Computed values

| Crystal | Functional | Energy change from the start [eV] |
|---|---|---|
| Si: the Si(001) surface with 1 Cl and 2 Ge added, structure 82f980 | DFT (r2SCAN) | -1.95 |